According to LDA+U, molybdenum replacing tin in rutile SnO<sub>2</sub> (1 in 8) (remark: doubtful: the moment doesn't fit the electron count, so bands are partly filled on this k-mesh) has a net spin moment of the cell of 1.43 μB and a largest spin moment on one atom of 1.099 μB.